DFT results

compound & symmetry & theory & result \\
\hline
Li3Fe3PdO8 & R-3m & r²SCAN & lattice constant a 5.928 Å; lattice constant c 14.49 Å; density 4.777 g/cm³; mean distance to the nearest neighbour 2.044 Å \\
Lu2CoO4 & Pnma & PBE+U & lattice constant a 10.45 Å; lattice constant b 3.430 Å; lattice constant c 10.84 Å \\